- AuRuTe4 (space group P2/m): r²SCAN+rVV10 CIE L* 76, CIELAB a* 1, yellowness (b*) 3, CIELAB chroma C* 3
- LaPdCu2Ga2 (space group Cmmm): r²SCAN CIE L* 77, CIELAB a* 2, yellowness (b*) 7, CIELAB chroma C* 8
- Y2NiAuAl6 (space group P4mm): r²SCAN CIE L* 80, CIELAB a* -1, yellowness (b*) 2, CIELAB chroma C* 2
- YPt9In2 (space group P4/mmm): r²SCAN CIE L* 83, CIELAB a* -2, yellowness (b*) -1, CIELAB chroma C* 2
- AgGa6Al12 (space group R-3): r²SCAN CIE L* 95, CIELAB a* 0.00, yellowness (b*) 0.00, CIELAB chroma C* 0.00
- Y2Pt3AuAl4 (space group P-4m2): r²SCAN CIE L* 82, CIELAB a* 0.00, yellowness (b*) 9, CIELAB chroma C* 9
- Ag2Zn (space group I4/mmm): r²SCAN CIE L* 95, CIELAB a* -2, yellowness (b*) 21, CIELAB chroma C* 21
- TiNbCAs (space group P6_3mc): r²SCAN CIE L* 75, CIELAB a* 1, yellowness (b*) 0.00, CIELAB chroma C* 1
- NbNiAl (space group I4mm): r²SCAN CIE L* 76, CIELAB a* 0.00, yellowness (b*) -2, CIELAB chroma C* 2
- Y3Ir2Si4 (space group C2/m): r²SCAN CIE L* 73, CIELAB a* 1, yellowness (b*) 2, CIELAB chroma C* 3
- Ba2CaGa2 (space group R-3m): r²SCAN CIE L* 76, CIELAB a* -5, yellowness (b*) -1, CIELAB chroma C* 6
- La2Rh4PtB4 (space group Fmmm): r²SCAN CIE L* 75, CIELAB a* 2, yellowness (b*) 8, CIELAB chroma C* 8
- Cu6ZnGa2 (space group C2/m): r²SCAN CIE L* 84, CIELAB a* 1, yellowness (b*) 5, CIELAB chroma C* 6
- BaIrAgGa2 (space group P4/mmm): r²SCAN CIE L* 69, CIELAB a* 1, yellowness (b*) -4, CIELAB chroma C* 4
- Fe6Al2B (space group Fm-3m): r²SCAN CIE L* 77, CIELAB a* 4, yellowness (b*) 2, CIELAB chroma C* 4
- ZrNiGe2 (space group P4/nmm): r²SCAN CIE L* 78, CIELAB a* -2, yellowness (b*) 3, CIELAB chroma C* 4
- Sc3BiPO (space group P2_1/m): r²SCAN CIE L* 69, CIELAB a* -3, yellowness (b*) 0.00, CIELAB chroma C* 3
- Ta5Mn (space group P4/mmm): r²SCAN CIE L* 79, CIELAB a* 1, yellowness (b*) 2, CIELAB chroma C* 2
- Ti6SnN (space group R-3m): r²SCAN CIE L* 82, CIELAB a* -4, yellowness (b*) 8, CIELAB chroma C* 9
- YRh2Al9 (space group I41/amd): r²SCAN CIE L* 82, CIELAB a* -1, yellowness (b*) 2, CIELAB chroma C* 2
- La8As4P3S (space group R-3m): r²SCAN+rVV10 CIE L* 62, CIELAB a* 3, yellowness (b*) 1, CIELAB chroma C* 3
- Bi2Cu2ScO4S2 (space group I4/mmm): r²SCAN+rVV10 CIE L* 56, CIELAB a* -2, yellowness (b*) 4, CIELAB chroma C* 4
- Ba2ScZrSe6 (space group Fm-3m): r²SCAN+rVV10 CIE L* 61, CIELAB a* 2, yellowness (b*) -8, CIELAB chroma C* 8
- La2Ni4CuSn3 (space group P-4m2): r²SCAN CIE L* 74, CIELAB a* 5, yellowness (b*) 5, CIELAB chroma C* 7